Simulation summary

gas-phase dissociative electron attachment e⁻ + AsMe2(NEtMe) → AsMe(NEtMe)⁻ + CH3 | PBE0-D3(BJ)//ωB97X-D3(BJ) (remark: not checked against measurements) | thermochemical threshold energy at 0 K: 1.91 eV